DFT results

NaTl-type LiCd (Fd-3m)
functional: DFT (LDA)
remark: without LO-TO splitting
ω$_{max}$(Γ): 375 1/cm

CdHgAsBr (R3m)
functional: PET-OMat-S+D3(BJ) (machine-learned potential)
remark: without LO-TO splitting
ω$_{max}$(Γ): 206 1/cm

1T-SnSe$_2$ (P$\bar{3}$m1), uniaxial strain ∥ [11$\bar{2}$0]: +1%
functional: PBE+D3(BJ)
remark: without LO-TO splitting
ω$_{max}$(Γ): 238 1/cm

In2GaP3 (Cm)
functional: DFT-PBE
remark: without LO-TO splitting
ω$_{max}$(Γ): 340 1/cm

MgZnNF (P$\bar{6}$m2), -1% (0001) biaxial strain
functional: DFT-PBEsol
remark: without LO-TO splitting
ω$_{max}$(Γ): 455 1/cm

HgMgC2O6 (R-3)
functional: MACE-MPA-0 (machine-learned potential)
remark: without LO-TO splitting
ω$_{max}$(Γ): 1356 1/cm

NaCdSb (Pnma), +1.6% (001) biaxial strain
functional: DFT (r2SCAN)
remark: without LO-TO splitting
ω$_{max}$(Γ): 152 1/cm

Mg$_2$AsI (R3m)
functional: DFT (LDA)
remark: doubtful; without LO-TO splitting
ω$_{max}$(Γ): 352 1/cm

ThCN (C2/m)
functional: DFT-PBEsol
remark: without LO-TO splitting
ω$_{max}$(Γ): 1840 1/cm

In2O2BrI (P4mm)
functional: PBE+D3(BJ)
remark: without LO-TO splitting
ω$_{max}$(Γ): 560 1/cm

TiSeTe, ultrathin sheet
functional: PET-OMat-S (machine-learned potential)
remark: without LO-TO splitting
ω$_{max}$(Γ): 281 1/cm

LaAlH$_6$ (R$\bar{3}$m), +1% (0001) biaxial strain
functional: MACE-MPA-0+D3(BJ) (machine-learned potential)
remark: without LO-TO splitting
ω$_{max}$(Γ): 1635 1/cm

SrZnAsF (P4/nmm)
functional: DFT-PBEsol
remark: without LO-TO splitting
ω$_{max}$(Γ): 292 1/cm

GaBP$_2$ (P$\bar{4}$m2)
functional: SevenNet-l3i5 (machine-learned potential)
remark: without LO-TO splitting
ω$_{max}$(Γ): 687 1/cm

Li$_2$PtGa (F$\bar{4}$3m)
functional: DFT-PBE
remark: without LO-TO splitting
ω$_{max}$(Γ): 414 1/cm

WGeSi (I4mm), at 12 GPa
functional: DFT-PBEsol
remark: without LO-TO splitting
ω$_{max}$(Γ): 397 1/cm